Computed values

PBEsol predicts that the band of the bend of OH bonded to Si (4 modes per cell) at the reacting site after the step O-H* + SiMe3(NMe2) → O-SiMe3* + HNMe2 on OH-functionalized Si(111) surface with one group bonded to each top-layer Si (A_cell = 1.2 nm²) (remark: not checked against measurements; an idealized termination; the product may have lower forms) has an IR band intensity per simulation cell (electric field along the surface normal) of 83 km/mol.

PBEsol predicts that the band of the Si-O stretch of O bonded to Hf and Si (mixed with the rock of CH3 bonded to C; one mode per cell) at the reacting site after the step O-HfCl3* + iPrOH → O-HfCl2(OiPr)* + HCl (earlier: HfCl4 binds at O-H and loses Cl as HCl) on α-cristobalite SiO2(101) with 4.9 single silanols per nm² (1.6 nm² cell) (remark: not checked against measurements; another conformer than in r2SCAN+rVV10; the product may have lower forms) has an IR band intensity per simulation cell (electric field along the surface normal) of 77 km/mol.